Simulation summary

r²SCAN predicts that Na2InBiI6 (space group R3, no. 146) has a formation energy of -1.03 eV/atom.